Computed values

r2SCAN meta-GGA run on zinc-blende GaAs (space group F-43m), Be on Ga's site next to a vacancy of As, charge 0 (remark: such values missed their lab check; one k-point can split like atoms by about 0.3 eV) finished: initial-state As 3d core-level shift (CLS) in binding energy vs. pristine bulk, mean over 3 atoms 2.8 Å from the defect centre = -0.23 eV, initial-state As 3d core-level shift (CLS) in binding energy vs. pristine bulk, mean over 2 atoms 4.0 Å from the defect centre = 0.04 eV, initial-state As 3d core-level shift (CLS) in binding energy vs. pristine bulk, mean over 2 atoms 4.2 Å from the defect centre = -0.08 eV, initial-state As 3d core-level shift (CLS) in binding energy vs. pristine bulk, mean over 2 atoms 4.3 Å from the defect centre = 0.19 eV